Simulation summary

ferberite (FeWO$_{4}$) (P2/c); B3LYP; calculated band gap: 2.74 eV